DFT results

LDA predicts that a nanosheet of 4H-tin disulfide [No. 186] (3-layer) has a cleaving energy of 0.2 J/m².